Simulation summary

DFT-HSE06 run on ordered SrSe₀.₂₅Te₀.₇₅ (Cmmm), uniaxial strain ε = +1.2% along [100] finished: longest center-to-vertex distance in the Te coordination polyhedron = 3.375 angstrom, ⟨ε⊥⟩ = -0.317 %
DFT-r2SCAN run on Lu₄AsTe₃ (Cmmm) finished: longest center-to-vertex distance in the Te coordination polyhedron = 3.224 angstrom
DFT-HSE06 run on SbIn₃S₄Te₂ (Cm), uniaxial strain ε = +1.6% along [001] finished: longest center-to-vertex distance in the Te coordination polyhedron = 3.021 angstrom
DFT-r2SCAN run on Cd₂Hg₃Se₂TeS₂ (Pm), at a pressure of 4.5 GPa finished: longest center-to-vertex distance in the Te coordination polyhedron = 2.923 angstrom, relative change in volume ΔV/V0 = -9.156 %
r2SCAN+D3(BJ) run on Te2O3F2 (P-1), +3.6% uniaxial strain along [100] finished: longest center-to-vertex distance in the Te coordination polyhedron = 2.509 angstrom, ⟨ε⊥⟩ = -0.922 %
HSE06+D3 run on C₂N₂Te (Cmce), at a pressure of 3 GPa finished: longest center-to-vertex distance in the Te coordination polyhedron = 2.076 angstrom, relative change in volume ΔV/V0 = -17.78 %
r2SCAN+D3(BJ) run on ZrSeTe (P21/m), at 2 GPa finished: longest center-to-vertex distance in the Te coordination polyhedron = 2.890 angstrom, relative change in volume ΔV/V0 = -6.395 %
DFT-r2SCAN run on PbSn₂ZnTe₄ (Pmm2) (remark: doubtful: two programs disagree under PBEsol) finished: longest center-to-vertex distance in the Te coordination polyhedron = 3.515 angstrom
r2SCAN+rVV10 run on PdTeO₃ (P2₁/m), under biaxial strain of -1% in the (001) plane finished: longest center-to-vertex distance in the Te coordination polyhedron = 1.962 angstrom, out-of-plane strain ε⊥ for the (001) orientation = 0.823 %
DFT-HSE06 run on Rb₂PbTe₂ (Ibam) finished: longest center-to-vertex distance in the Te coordination polyhedron = 3.149 angstrom
DFT-r2SCAN run on HgPb₃Se₂Te₂ (Cmmm), under biaxial strain of -2.4% in the (010) plane finished: longest center-to-vertex distance in the Te coordination polyhedron = 3.295 angstrom, out-of-plane strain ε⊥ for the (010) orientation = 1.179 %
DFT-r2SCAN run on SnGe₅Se₅Te (P2/m), at a pressure of 3 GPa finished: longest center-to-vertex distance in the Te coordination polyhedron = 2.877 angstrom, relative change in volume ΔV/V0 = -4.585 %
DFT-HSE06 run on Mg₂CdZnTe₄ (Cm), uniaxial strain ε = -0.5% along [001] finished: longest center-to-vertex distance in the Te coordination polyhedron = 2.839 angstrom
DFT-HSE06 run on Mg₃Cd₂HgTe₆ (Cm), uniaxial strain ε = -3% along [100] finished: longest center-to-vertex distance in the Te coordination polyhedron = 2.841 angstrom, ⟨ε⊥⟩ = 1.015 %
r2SCAN+D3(BJ) run on C₅H₁₀N₂Te₂ (C2/c), at a pressure of 4 GPa finished: longest center-to-vertex distance in the Te coordination polyhedron = 2.226 angstrom, relative change in volume ΔV/V0 = -16.56 %
DFT-r2SCAN run on Be4Mg2SeTe5 (Cm), at 3 GPa finished: longest center-to-vertex distance in the Te coordination polyhedron = 2.725 angstrom, relative change in volume ΔV/V0 = -5.029 %
r2SCAN+D3(BJ) run on InGa5Te3Se3 (Cm), at 0.5 GPa finished: longest center-to-vertex distance in the Te coordination polyhedron = 2.811 angstrom, relative change in volume ΔV/V0 = -2.451 %
r2SCAN+D3(BJ) run on C₁₂H₈N₂Te₄ (P1̄), under biaxial strain of +1% in the (001) plane finished: longest center-to-vertex distance in the Te coordination polyhedron = 2.065 angstrom, out-of-plane strain ε⊥ for the (001) orientation = -2.450 %
DFT-r2SCAN run on Pb₄Cu₄TeSSe₄ (P1̄), under biaxial strain of -1.2% in the (100) plane finished: longest center-to-vertex distance in the Te coordination polyhedron = 2.680 angstrom, out-of-plane strain ε⊥ for the (100) orientation = 1.685 %
rVV10 run on C₆H₁₄P₄O₄Te₂ (P1̄), under biaxial strain of +1.2% in the (001) plane finished: longest center-to-vertex distance in the Te coordination polyhedron = 2.050 angstrom, out-of-plane strain ε⊥ for the (001) orientation = -0.807 %
r2SCAN+D3(BJ) run on W₃ZrS₆Te₂ (Imm2) finished: longest center-to-vertex distance in the Te coordination polyhedron = 2.730 angstrom
DFT-HSE06 run on Cu2HfTe3 (C2/m), -3.6% uniaxial strain along [100] finished: longest center-to-vertex distance in the Te coordination polyhedron = 3.043 angstrom, ⟨ε⊥⟩ = 0.759 %
DFT-PBEsol run on SnSeTe (C2/m), under biaxial strain of +0.5% in the (100) plane finished: longest center-to-vertex distance in the Te coordination polyhedron = 3.259 angstrom, out-of-plane strain ε⊥ for the (100) orientation = -0.730 %
r2SCAN+rVV10 run on Ti4MoWSe2Te10 (Cm), -3% uniaxial strain along [010] finished: longest center-to-vertex distance in the Te coordination polyhedron = 2.793 angstrom, ⟨ε⊥⟩ = 0.918 %
DFT-r2SCAN run on Zn₃Hg₂S₄Te (Imm2), under biaxial strain of +1.6% in the (001) plane finished: longest center-to-vertex distance in the Te coordination polyhedron = 2.787 angstrom, out-of-plane strain ε⊥ for the (001) orientation = -2.131 %
DFT-r2SCAN run on ordered ZnSe₀.₂Te₀.₈ (Cm), uniaxial strain ε = +1% along [001] finished: longest center-to-vertex distance in the Te coordination polyhedron = 2.666 angstrom, ⟨ε⊥⟩ = -0.225 %
r2SCAN+D3(BJ) run on HfZrSTeSe2 (Pm), -1.5% biaxial strain in the (100) plane finished: longest center-to-vertex distance in the Te coordination polyhedron = 2.892 angstrom, out-of-plane strain ε⊥ for the (100) orientation = 0.764 %
DFT-r2SCAN run on Sn₂Pb₂GeSTe₄ (Imm2), under biaxial strain of +0.5% in the (001) plane finished: longest center-to-vertex distance in the Te coordination polyhedron = 3.476 angstrom, out-of-plane strain ε⊥ for the (001) orientation = -0.041 %
DFT-r2SCAN run on HfSnS₂Te₂ (Imma) finished: longest center-to-vertex distance in the Te coordination polyhedron = 2.911 angstrom
DFT-HSE06 run on Sn3Mg2Se2Te3 (Immm), -1.5% biaxial strain in the (001) plane finished: longest center-to-vertex distance in the Te coordination polyhedron = 3.178 angstrom, out-of-plane strain ε⊥ for the (001) orientation = 0.966 %
DFT-HSE06 run on Pb₂Mg₆Se₄Te₃S (Fmm2), under biaxial strain of -2% in the (001) plane finished: longest center-to-vertex distance in the Te coordination polyhedron = 3.055 angstrom, out-of-plane strain ε⊥ for the (001) orientation = 2.593 %
DFT-HSE06 run on Mg3Sn3Se2Te4 (C2/m), +2% uniaxial strain along [001] finished: longest center-to-vertex distance in the Te coordination polyhedron = 3.303 angstrom